AlCu₆ [R3̄m]
functional: r2SCAN+D3(BJ)-ATM
density of electronic states g(E) within roughly 0.2 eV on either side of the Fermi level: 0.296 states/eV per atom

Ba5Mg [C2/m], (100) surface, 6.8 Å film
functional: DFT (PBEsol)
density of electronic states g(E) within roughly 0.2 eV on either side of the Fermi level: 1.954 states/eV per atom